Calculated properties

Q: What does optB88-vdW//rev-vdW-DF2 give for the reaction NH2N* → NHN* + H* on Ru(10-15) (remark: the same calculation in rev-vdW-DF2 missed its lab check)?
A: The energy barrier for the surface reaction from the adsorbed initial state is 0.71 eV.

Task: estimate the r²SCAN-D4/SMD//B3LYP-D4 with 12 explicit outer waters result for the formation of [VO(OH)(H2O)4]⁺ by H⁺-coupled single-electron reduction of [VO2(H2O)4]⁺ in water (remark: the method's mean absolute error on like measurements is 0.30 V).
Answer: standard reduction potential vs. SHE 0.42 V

Q: What does B3LYP-D4/C-PCM give for the first transition state in the aqueous cleavage of the Si-Si bond of Si(SiH3)(OH)2-SiH3 (a cluster model of silicon) by two HF (3 further explicit waters, etchant at 1 mol/L, its parts already together, associative path; at this point: Si-F forms and 3 H transfers)?
A: The Si(central)–Si(leaving) bond length is 2.349 Å, the magnitude of the unstable-mode frequency is 80 cm⁻¹, the d(Si–F) of the forming bond is 2.191 Å and the angle between the incoming and leaving groups at the reaction center is 79 °.

Task: estimate the HSE06 on r²SCAN+rVV10 geometries result for gadolinium-doped ZrO2, antipolar orthorhombic phase (Pbca), 6.25% of cation sites doped, 1.56% of oxygen sites vacant as compensation (lattice-matched to the polar phase's (001) plane under -3% biaxial strain, own minimum-energy orientation, cation disorder from a single Zr30Gd2O63 SQS) (remark: not checked against measurements; 4f levels left out).
Answer: calculated bandgap energy (counting any defect levels) 4.93 eV

Q: What does DFT-HSE06 give for Sb on Si's site in beta-Si3N4 (space group P63/m) (net spin 1 μB at charge -2 and 0 μB at charge -3) (remark: it has rearranged away from the named sites; one vibration describes it poorly; such barriers missed their lab check, and real ones can be far lower)?
A: The classical barrier for electron capture at charge state -2 (configuration-coordinate diagram) is 0.15 eV and the electron capture barrier from Marcus theory (initial charge state -2) is 0.10 eV.

Task: estimate the r²SCAN+rVV10 result for the reaction [C4H9O3P]H* + HfCp2Me2 → [C4H9O3P]Hf(C5H5)2Me* + CH4 (HfCp2Me2 = bis(cyclopentadienyl)dimethylhafnium) at a full inhibitor layer of butylphosphonic acid (bound by BuPO3H2 + OH* → PC4H10O3* + H2O; 3.4 per nm²), less one molecule per cell, on amorphous SiO2 with 4.1 OH per nm² (1.45 nm² cell) (remark: one patch of a glass that a learned potential made; the slab has a lower form).
Answer: reacting H-C distance at the transition state 1.71 Å, reacting Hf-O distance at the transition state 2.45 Å, reacting O-H distance at the transition state 1.01 Å and reacting Hf-C distance at the transition state 2.41 Å

Task: estimate the r²SCAN on r²SCAN+rVV10 geometries result for a B atom (in B2H4; bonded to 2 H and B, and to O and Ir of the surface) of reacted B2H6 (split into B2H4 (on Ir and O) and 2 × H (on Ir)) on p(2×2)-O/Ir(111) (0.25 ML, fcc hollow) (θ = 0.98 nm⁻²) (remark: other products may be lower).
Answer: initial-state Bader charge of B (no core hole) 1.68 e, Q_Bader of B (final state, incl. core-hole charge) 0.62 e and number of electrons gained by the adsorbate on core-hole formation from Bader analysis, which overestimates the charge transfer 1.27

Q: What does a collision-limit estimate on CCSD(T)//PBE0-D3(BJ) give for the gas-phase reaction In(NMe2)2(OiPr) → In(NMe2)2 + OiPr (remark: not checked against measurements; the program warned about an electronic state)?
A: The upper-bound log10 k(p→∞) at 200 °C, with k in s⁻¹ is -15.1, the upper-bound log10 k(p→∞) at 300 °C, with k in s⁻¹ is -8.9 and the upper-bound log10 k(p→∞) at 400 °C, with k in s⁻¹ is -4.6.

Task: estimate the HSE06 on r²SCAN geometries result for an In atom (bonded to 6 O; 3.97 Å from the defect) at an O vacancy holding two H (charge +2; as one H on metal and a hydroxyl; the missing O was bonded to 3 Ga; nearest metals Ga at 1.8 Å, Ga at 2.4 Å, Ga at 2.8 Å, Ga at 2.9 Å and Ga at 3.1 Å) in amorphous In-Ga-Zn oxide (In:Ga:Zn = 1:4:1) (remark: such values missed their lab check, which had only other elements; a learned potential made the glass).
Answer: ¹¹⁵In C_Q 190 MHz

Q: What does DFT-HSE06 give for BeO (wurtzite), Zn content 4.17% of cation sites (unstressed, disorder represented by a single Be46Zn2O48 quasirandom cell) (remark: not checked against measurements)?
A: The open-circuit LA velocity along c, vL^D is 12.12 km/s.

Task: estimate the DFT-PBEsol result for randomly located aluminum vacancy defects (V_Al) in RhAl intermetallic (space group Pm-3m, No. 221) (12% of Al sites, equivalent to 6.1 per 100 total lattice sites).
Answer: g(EF), electronic density of states per atom at the Fermi level 0.25 states/(eV atom)

Task: estimate the DFT-r2SCAN result for an O atom (bonded to 2 In and 2 Ga; to 1 In, 2 Ga and 1 Zn without the defect; 3.91 Å from the defect) at interstitial H (charge +1; as a hydroxyl; nearest metals In at 2.3 Å, Zn at 2.4 Å, Zn at 2.4 Å, Ga at 2.7 Å and In at 2.8 Å) in non-crystalline InGaZnO4 formed by cooling at 3 kelvin per picosecond (remark: such values missed their lab check; a learned potential made the glass; includes a lasting rearrangement of the glass).
Answer: C_Q (e²qQ/h) of ¹⁷O -4.63 MHz and EFG asymmetry parameter η 0.87